Formula, Case, Functional, Remark, Bader charge of the attacked Si [e], Bader charge of the leaving O [e]
amorphous SiO2 of low density, "reaction Si-O + HCl → Si-Cl + H-O of one molecule with one Si-O bond, at one 1.64 Å bond picked for a low product, with the attacked Si bonded to 4 O, and the leaving O to 2 Si at an angle of 134° to the bond, before the molecule comes", r2SCAN+rVV10, the glass is a bond-switching model, 3.27, -1.63